Task: estimate the r²SCAN result for molybdenum at the Σ5 (310)[001] symmetric tilt grain boundary in fcc copper (solute swapped for a Cu atom 2.1 Å from the plane of the boundary, one per 0.81 nm² of boundary area) (remark: this method missed its lab check).
Answer: segregation energy ΔE_seg from a bulk Cu substitutional site (negative if bound) -0.35 eV

Task: estimate the r²SCAN result for Co at the Cu/TiN coincidence phase boundary with (111) planes facing each other and N-terminated TiN (0.66 nm² of interface per solute atom, surface cell ratio 4:3, relative rotation 30°, residual TiN strain -2.4% / -2.4%) (remark: not checked against measurements; an idealized interface, with no sites tried inside the TiN).
Answer: segregation energy at the preferred site with respect to the substitutional position in bulk Cu (negative = exothermic) -0.29 eV

Q: What does PBEsol give for Ru at the Cu(111)/α-Al2O3(0001) coincidence interface with Al-terminated α-Al2O3 (0.72 nm² of interface per solute atom, surface cell ratio 13:4, relative rotation 13.9°, residual Al2O3 strain -4.2% / -4.2%) (remark: not checked against measurements; an idealized interface, with no sites tried inside the Al2O3; the cell's two interfaces act on each other across the thin layer)?
A: The segregation energy at the preferred site with respect to the substitutional position in bulk Cu (negative = exothermic) is -0.21 eV.

Task: estimate the RPBE result for the Cu(111)/Si-terminated 3C-SiC(111) coincidence interface containing P (0.72 nm² of interface per solute atom, surface cell ratio 13:9, relative rotation 13.9°, residual SiC strain -1.4% / -1.4%) (remark: not checked against measurements; an idealized interface, with no sites tried inside the SiC).
Answer: segregation energy at the preferred site with respect to the substitutional position in bulk Cu (negative = exothermic) -0.82 eV

Q: What does r²SCAN give for In at the Cu(111)/Ta-terminated rock-salt TaN(111) coincidence interface (most compressed Cu site, solute density 1/0.72 nm⁻², coincidence cell 13:9, twist 13.9°, ε(TaN) = -2.3%, -2.3%) (remark: not checked against measurements; an idealized interface, with no sites tried inside the TaN; the partner has distorted)?
A: The segregation energy ΔE_seg from a bulk Cu substitutional site (negative if bound) is 0.76 eV.

Task: estimate the r²SCAN result for Ru impurity at the coincidence interface of (111)-oriented Cu and (0001)-oriented Ti (substituting on the most open Cu site, one solute atom per 0.66 nm², matched at 4:3 surface cells, rotated by 30°, Ti strained by -0.6% and -0.6%) (remark: not checked against measurements; an idealized interface, with no sites tried inside the Ti).
Answer: segregation energy ΔE_seg from a bulk Cu substitutional site (negative if bound) -1.17 eV

Q: What does PBEsol give for F impurity at the coincidence interface of (111)-oriented Cu and (0001)-oriented Ru (areal solute density 1/0.72 nm⁻², commensurate 13:12 surface cells, θ = 16.1°, ε(Ru) = -2.7%, -2.7%) (remark: not checked against measurements; an idealized interface, with no sites tried inside the Ru)?
A: The segregation energy at the preferred site with respect to the substitutional position in bulk Cu (negative = exothermic) is -0.52 eV.

Q: What does r2SCAN+rVV10 give for Si at the coincidence interface of Cu(111) with two sheets of graphene (substituting on the most compressed Cu site, one solute atom per 0.66 nm², matched at 12:13 surface cells, rotated by 16.1°, graphene strained by -1.5% and -1.5%) (remark: not checked against measurements; an idealized interface, with no sites tried inside the graphene)?
A: The segregation energy ΔE_seg from a bulk Cu substitutional site (negative if bound) is 0.14 eV.